Calculated properties

Q: What does HSE06 give for S substituting for C neighboring Ti substituting for Si in 4H-silicon carbide (4H polytype, charge +1, spin 1/2, on the quasi-cubic site of C and the quasi-cubic site of Si, about Cs symmetry, nucleus: Si with 4 C at 1.83 to 1.91 Å, 3.23 Å from the atom with the most spin, mean of 2 alike) (remark: not fully relaxed; the isotropic part lacks core polarization)?
A: The isotropic ²⁹Si hyperfine coupling a is -11.4 MHz and the axial ²⁹Si hyperfine coupling b (A∥ = a + 2b) is -0.95 MHz.